rev-vdW-DF2 gives In8PbSn [C2/m, #12] (remark: doubtful: it includes the strain energy of another functional's geometry) an excess enthalpy over a mechanical mixture of C2/m In4Sn and C2/m In4Pb of 1.115 meV atom⁻¹.